Calculated properties

ScNi4As2 in P42/mnm, Y substituting for Sc, 1 in 4 by PET-MAD-S 1.6 (machine-learned potential) => energy of substitution -0.27 eV
monoclinic Hg$_{4}$Zn$_{2}$Se$_{3}$Te$_{3}$ in Pm, S replacing Se (site 1 of 3), 1 in every 6 substituted by r2SCAN => energy of substitution 0.05 eV
cubic Ti$_{4}$Co$_{7}$Ge$_{6}$ in Im$\bar{3}$m, Ga replacing Ti, 1 in every 8 substituted by HSE06 => energy of substitution 1.68 eV
Ag2HgSiS2Se2 in C2, Te substituting for Se, 1 in 8 by WC (remark: doubtful: it includes the strain energy of another functional's geometry) => energy of substitution 0.50 eV
tetragonal PtPdAgGa in P4mm, Pb replacing Ga, 1 in every 8 substituted by r2SCAN+SOC (remark: doubtful: it includes the strain energy of another functional's geometry) => energy of substitution 2.54 eV
bcc Ta, substitutional Sc atom, 1 in every 32 substituted by HSE06 => energy of substitution 1.01 eV
PtCu6 in R-3m, Au substituting for Pt, 1 in 4 by HSE06 => energy of substitution 0.53 eV
La2MnCo3As4 in P-4m2, Ge substituting for As (site 2 of 3), 1 in 16 by r2SCAN+rVV10 (remark: not the ground state; doubtful: it includes the strain energy of another functional's geometry) => energy of substitution 0.31 eV
C15 NbCr$_{2}$, Ge replacing Cr, 1 in every 16 substituted by PBEsol => energy of substitution -1.23 eV
trigonal Zr$_{5}$Te$_{6}$ in P$\bar{3}$m1, Ti replacing Zr (site 4 of 4), 1 in every 15 substituted by HSE06 => energy of substitution 0.62 eV
rock-salt SnSe, Rh replacing Sn, 1 in every 27 substituted by r2SCAN => energy of substitution 1.47 eV
monoclinic Sr$_{4}$Au$_{5}$Ge$_{3}$ in Cm, In replacing Au (site 4 of 5), 1 in every 15 substituted by HSE06 => energy of substitution 0.46 eV
hP12-WB2 in P63/mmc, Co substituting for W, 1 in 16 by SOGGA11 (remark: doubtful: it includes the strain energy of another functional's geometry) => energy of substitution 0.53 eV
monoclinic Cs$_{2}$PdSb$_{2}$ in C2/c, Au replacing Pd, 1 in every 6 substituted by LDA (remark: doubtful: it includes the strain energy of another functional's geometry) => energy of substitution 0.58 eV
orthorhombic Al$_{4}$N$_{3}$P in Cmc2$_{1}$, O replacing N (site 1 of 2), 1 in every 18 substituted by MACE-MPA-0+D3(BJ) (machine-learned potential) => energy of substitution -1.92 eV
rhombohedral SrSnF$_{6}$ in R$\bar{3}$, Al replacing Sn, 1 in every 4 substituted by PBEsol => energy of substitution -0.53 eV
ZrAl3 in C2/m, Hf substituting for Zr, 1 in 8 by rev-vdW-DF2 (remark: doubtful: it includes the strain energy of another functional's geometry) => energy of substitution 0.26 eV
Al5PAsSb3 in R3m, Zn substituting for Al (next to 3 P and 1 Sb), 1 in 20 by r2SCAN+rVV10 => energy of substitution 0.69 eV
C40 CrSi$_{2}$, Hf replacing Cr, 1 in every 9 substituted by SevenNet-0 (machine-learned potential) => energy of substitution 0.05 eV
skippenite (Bi2Se2Te) in R-3m, Pt substituting for Bi, 1 in 14 by PET-OMat-S+D3(BJ) (machine-learned potential) => energy of substitution 0.95 eV
Ga3AlAs4 in R3m, Pb substituting for Al (site 2 of 2), 1 in 6 by r2SCAN+rVV10 (remark: doubtful: it includes the strain energy of another functional's geometry) => energy of substitution 2.35 eV
Zr$_{3}$AlC$_{2}$ MAX phase in P6$_{3}$/mmc, Hg replacing Al, 1 in every 6 substituted by r2SCAN+D3(BJ)+SOC => energy of substitution 0.11 eV
rutile VO$_{2}$ in P4$_{2}$/mnm, Mo replacing vanadium, 1 in every 8 substituted by HSE06 (remark: doubtful: the cells may be in different spin or electronic states, so their differences needn't come from the stated change) => energy of substitution 1.14 eV
SrTl2O2 in R-3m, Pb substituting for Tl, 1 in 14 by HSE06+D3(BJ) (remark: doubtful: it includes the strain energy of another functional's geometry) => energy of substitution 0.64 eV
EuRhAl4Si2 in P4/mmm, Ir substituting for Rh, 1 in 4 by r2SCAN => energy of substitution -0.22 eV
tetragonal W$_{5}$Mo in P4/mmm, vanadium replacing W (site 3 of 3), 1 in every 20 substituted by BLYP (remark: doubtful: it includes the strain energy of another functional's geometry) => energy of substitution -0.42 eV
trigonal NbSn$_{3}$S$_{8}$ in P3m1, I replacing S (site 3 of 8), 1 in every 24 substituted by rVV10 (remark: doubtful: the cells may differ in a second way, such as a distortion that only some of them made, so their differences needn't come from the stated change) => energy of substitution 0.37 eV
monoclinic ordered Ga$_{0.25}$Al$_{0.75}$Sb in Pm, Pb replacing Ga, 1 in every 4 substituted by PET-OMat-S (machine-learned potential) => energy of substitution 0.92 eV
La2GeI2, Se substituting for I in a sheet, 1 in 14 by PET-MAD-S 1.6 (machine-learned potential) => energy of substitution 0.45 eV
monoclinic ordered GaP$_{0.125}$As$_{0.875}$ in P2, Cd replacing Ga (site 3 of 4), 1 in every 16 substituted by HSE06 (remark: doubtful: it includes the strain energy of another functional's geometry) => energy of substitution 1.59 eV
MgNi2O4 in I41/amd, Ga substituting for Mg, 1 in 4 by r2SCAN => energy of substitution 1.12 eV
orthorhombic Ta$_{2}$O$_{5}$ in Cmmm, Mg replacing Ta, 1 in every 8 substituted by MACE-MPA-0 (machine-learned potential) => energy of substitution 7.15 eV